one adsorbed Si atom on an Mo(110) substrate by transition-state theory on PBEsol with r2SCAN+rVV10's prefactor (remark: the same calculation in r2SCAN+rVV10 missed its lab check on barriers) => hopping rate per path in the easiest direction at 25 °C 1.5 s⁻¹, hopping rate per path in the easiest direction at 100 °C 490 s⁻¹, hopping rate per path in the easiest direction at 250 °C 360000 s⁻¹, hopping rate per path in the easiest direction at 400 °C 1.4e+07 s⁻¹
Ru/Cu(100) (single adatom, 3% biaxial tensile strain) by transition-state theory on PBEsol with r2SCAN+rVV10's prefactor (remark: not checked against measurements; the adatom is metastable, as it's lower once it enters or rearranges the surface) => hopping rate per path in the easiest direction at 25 °C 4.8e-05 s⁻¹, hopping rate per path in the easiest direction at 100 °C 0.12 s⁻¹, hopping rate per path in the easiest direction at 250 °C 880 s⁻¹, hopping rate per path in the easiest direction at 400 °C 120000 s⁻¹
one adsorbed Ru atom on an Pt(111) substrate by transition-state theory on PBEsol with r2SCAN+rVV10's prefactor (remark: the same calculation in r2SCAN+rVV10 missed its lab check on barriers) => hopping rate per path in the easiest direction at 25 °C 8.2e+07 s⁻¹, hopping rate per path in the easiest direction at 100 °C 6.7e+08 s⁻¹, hopping rate per path in the easiest direction at 250 °C 7.3e+09 s⁻¹, hopping rate per path in the easiest direction at 400 °C 2.8e+10 s⁻¹
isolated Cu adatom on Cu-doped Ta(110) (25% substitution in the first layer) by transition-state theory on r2SCAN+rVV10 (remark: not checked against measurements; the added element's arrangement is assumed) => hopping rate per path in the easiest direction at 25 °C 2900 s⁻¹, hopping rate per path in the easiest direction at 100 °C 180000 s⁻¹, hopping rate per path in the easiest direction at 250 °C 2.1e+07 s⁻¹, hopping rate per path in the easiest direction at 400 °C 2.8e+08 s⁻¹
isolated Mo adatom on W(110) whose top layer contains Si at a fraction of 1/4 by transition-state theory on PBEsol with r2SCAN+rVV10's prefactor (remark: not checked against measurements; the added element's arrangement is assumed) => hopping rate per path in the easiest direction at 25 °C 3.4e-08 s⁻¹, hopping rate per path in the easiest direction at 100 °C 0.00038 s⁻¹, hopping rate per path in the easiest direction at 250 °C 15 s⁻¹, hopping rate per path in the easiest direction at 400 °C 5600 s⁻¹
single Cl adatom on clean tetragonal W2N(001) (β-Mo2N structure) by transition-state theory on rev-vdW-DF2 (remark: the same calculation in r2SCAN+rVV10 missed its lab check on barriers; the surface is metastable, as it has a lower form; only a scale, as the barrier is under 3 kT) => hopping rate per path in the easiest direction at 400 °C 3.6e+11 s⁻¹
a single Mn adatom on Al(111) by transition-state theory on RPBE with r2SCAN+rVV10's prefactor (remark: the same calculation in r2SCAN+rVV10 missed its lab check on barriers; only a scale, as the barrier is under 3 kT) => hopping rate per path in the easiest direction at 25 °C 5.9e+11 s⁻¹, hopping rate per path in the easiest direction at 100 °C 7.7e+11 s⁻¹, hopping rate per path in the easiest direction at 250 °C 1e+12 s⁻¹, hopping rate per path in the easiest direction at 400 °C 1.2e+12 s⁻¹
W_1 on monolayer WS2 by transition-state theory on PBEsol with r2SCAN+rVV10's prefactor (remark: the same calculation in r2SCAN+rVV10 missed its lab check on barriers; the adatom is metastable, as it's lower once it enters or rearranges the surface) => hopping rate per path in the easiest direction at 25 °C 480 s⁻¹, hopping rate per path in the easiest direction at 100 °C 51000 s⁻¹, hopping rate per path in the easiest direction at 250 °C 1e+07 s⁻¹, hopping rate per path in the easiest direction at 400 °C 1.9e+08 s⁻¹
C/α-Al2O3(0001) (single adatom, clean surface) by transition-state theory on PBEsol (remark: the same calculation in r2SCAN+rVV10 missed its lab check on barriers; the prefactor is assumed, and may be tenfold off) => hopping rate per path in the easiest direction at 25 °C 7.9e-07 s⁻¹, hopping rate per path in the easiest direction at 100 °C 0.0062 s⁻¹, hopping rate per path in the easiest direction at 250 °C 180 s⁻¹, hopping rate per path in the easiest direction at 400 °C 60000 s⁻¹
individual Ir ad-atom on Ir(111) whose topmost layer has one in four atoms replaced by Sn by transition-state theory on r2SCAN+rVV10 (remark: not checked against measurements; the added element's arrangement is assumed) => hopping rate per path in the easiest direction at 25 °C 370 s⁻¹, hopping rate per path in the easiest direction at 100 °C 29000 s⁻¹, hopping rate per path in the easiest direction at 250 °C 4.2e+06 s⁻¹, hopping rate per path in the easiest direction at 400 °C 6.6e+07 s⁻¹
one adsorbed C atom on the bare (10-10) surface of GaN by transition-state theory on HSE06//r2SCAN+rVV10 with r2SCAN+rVV10's prefactor (remark: the same calculation in r2SCAN+rVV10 missed its lab check on barriers; the adatom is metastable, as it's lower once it enters or rearranges the surface; the prefactor is assumed, and may be tenfold off) => hopping rate per path in the easiest direction at 25 °C 1.2e-37 s⁻¹, hopping rate per path in the easiest direction at 100 °C 1.1e-27 s⁻¹, hopping rate per path in the easiest direction at 250 °C 2.9e-16 s⁻¹, hopping rate per path in the easiest direction at 400 °C 6.1e-10 s⁻¹
isolated Pd adatom on clean Ta-terminated θ-TaN(0001) by transition-state theory on RPBE with rev-vdW-DF2's prefactor (remark: the same calculation in r2SCAN+rVV10 missed its lab check on barriers) => hopping rate per path in the easiest direction at 25 °C 3.4e+06 s⁻¹, hopping rate per path in the easiest direction at 100 °C 5.1e+07 s⁻¹, hopping rate per path in the easiest direction at 250 °C 1.1e+09 s⁻¹, hopping rate per path in the easiest direction at 400 °C 6.2e+09 s⁻¹
a single Nb adatom on Nb(110) by transition-state theory on r2SCAN+rVV10 (remark: this method missed its lab check on barriers; functionals disagree on its spin) => hopping rate per path in the easiest direction at 25 °C 1.8e+07 s⁻¹, hopping rate per path in the easiest direction at 100 °C 1.8e+08 s⁻¹, hopping rate per path in the easiest direction at 250 °C 2.5e+09 s⁻¹, hopping rate per path in the easiest direction at 400 °C 1.1e+10 s⁻¹
a single Cu adatom on TiN(111), with a full layer of NH in the places of the next N by transition-state theory on RPBE (remark: the same calculation in r2SCAN+rVV10 missed its lab check on barriers; an idealized termination; the prefactor is assumed, and may be tenfold off) => hopping rate per path in the easiest direction at 25 °C 4600 s⁻¹, hopping rate per path in the easiest direction at 100 °C 400000 s⁻¹, hopping rate per path in the easiest direction at 250 °C 6.8e+07 s⁻¹, hopping rate per path in the easiest direction at 400 °C 1.3e+09 s⁻¹
lone rhodium adatom on the graphene surface by transition-state theory on r2SCAN+rVV10 (remark: this method missed its lab check on barriers) => hopping rate per path in the easiest direction at 25 °C 1.2e+10 s⁻¹, hopping rate per path in the easiest direction at 100 °C 3.2e+10 s⁻¹
individual Ru adatom on Ru(0001) with a 25% monolayer coverage of O by transition-state theory on RPBE (remark: not checked against measurements; the adatom is metastable, as it's lower once it enters or rearranges the surface; the added element's arrangement is assumed; the prefactor is assumed, and may be tenfold off) => hopping rate per path in the easiest direction at 25 °C 0.017 s⁻¹, hopping rate per path in the easiest direction at 100 °C 18 s⁻¹, hopping rate per path in the easiest direction at 250 °C 54000 s⁻¹, hopping rate per path in the easiest direction at 400 °C 4.9e+06 s⁻¹
one adsorbed F atom on an Pd(111) substrate by transition-state theory on RPBE with PBEsol's prefactor (remark: the same calculation in r2SCAN+rVV10 missed its lab check on barriers; the slab's magnetism may be an artefact) => hopping rate per path in the easiest direction at 25 °C 5.5e+10 s⁻¹, hopping rate per path in the easiest direction at 100 °C 1.5e+11 s⁻¹
Ir/β-Si3N4(0001) (single adatom, clean surface) by transition-state theory on PBEsol with r2SCAN+rVV10's prefactor (remark: the same calculation in r2SCAN+rVV10 missed its lab check on barriers; the surface is metastable, as it has a lower form) => hopping rate per path in the easiest direction at 25 °C 1.3e-37 s⁻¹, hopping rate per path in the easiest direction at 100 °C 1.1e-27 s⁻¹, hopping rate per path in the easiest direction at 250 °C 2.5e-16 s⁻¹, hopping rate per path in the easiest direction at 400 °C 4.8e-10 s⁻¹
Mo_1 on monolayer MoS2 by transition-state theory on PBEsol with r2SCAN+rVV10's prefactor (remark: the same calculation in r2SCAN+rVV10 missed its lab check on barriers; assumes that the spin changes freely along the path; functionals disagree on its spin) => hopping rate per path in the easiest direction at 25 °C 0.036 s⁻¹, hopping rate per path in the easiest direction at 100 °C 23 s⁻¹, hopping rate per path in the easiest direction at 250 °C 36000 s⁻¹, hopping rate per path in the easiest direction at 400 °C 2.1e+06 s⁻¹
isolated Cu atom on 2×1-reconstructed Ge(100) with each dimer atom capped by one H by transition-state theory on HSE06//r2SCAN+rVV10 with r2SCAN+rVV10's prefactor (remark: the same calculation in r2SCAN+rVV10 missed its lab check on barriers; the adatom is metastable, as it's lower once it enters or rearranges the surface; the prefactor is assumed, and may be tenfold off; only a scale, as the barrier is under 3 kT) => hopping rate per path in the easiest direction at 25 °C 1e+11 s⁻¹, hopping rate per path in the easiest direction at 100 °C 1.8e+11 s⁻¹, hopping rate per path in the easiest direction at 250 °C 3.5e+11 s⁻¹, hopping rate per path in the easiest direction at 400 °C 5e+11 s⁻¹
individual Rh ad-atom on Rh(111) whose topmost layer has one in four atoms replaced by Si by transition-state theory on r2SCAN+rVV10 with PBEsol's prefactor (remark: not checked against measurements; the slab's magnetism may be an artefact; the added element's arrangement is assumed) => hopping rate per path in the easiest direction at 25 °C 2.8e-06 s⁻¹, hopping rate per path in the easiest direction at 100 °C 0.012 s⁻¹, hopping rate per path in the easiest direction at 250 °C 160 s⁻¹, hopping rate per path in the easiest direction at 400 °C 31000 s⁻¹
single Mo_ad on clean NiSi(010) (standard Pnma setting, b shorter than a and c) by transition-state theory on r2SCAN+rVV10 (remark: this method missed its lab check on barriers; the thin slab distorts; the surface is metastable, as it has a lower form) => hopping rate per path in the easiest direction at 25 °C 6.2e-18 s⁻¹, hopping rate per path in the easiest direction at 100 °C 6.9e-12 s⁻¹, hopping rate per path in the easiest direction at 250 °C 5.5e-05 s⁻¹, hopping rate per path in the easiest direction at 400 °C 0.37 s⁻¹
a single Mo adatom on bare RuAl(110) by transition-state theory on rev-vdW-DF2 (remark: the same calculation in r2SCAN+rVV10 missed its lab check on barriers) => hopping rate per path in the easiest direction at 25 °C 2.6e-12 s⁻¹, hopping rate per path in the easiest direction at 100 °C 1.9e-07 s⁻¹, hopping rate per path in the easiest direction at 250 °C 0.065 s⁻¹, hopping rate per path in the easiest direction at 400 °C 76 s⁻¹
one adsorbed Si atom on an Ag(111) substrate by transition-state theory on r2SCAN+rVV10 (remark: this method missed its lab check on barriers; only a scale, as the barrier is under 3 kT) => hopping rate per path in the easiest direction at 100 °C 2.6e+11 s⁻¹, hopping rate per path in the easiest direction at 250 °C 5.5e+11 s⁻¹, hopping rate per path in the easiest direction at 400 °C 8.3e+11 s⁻¹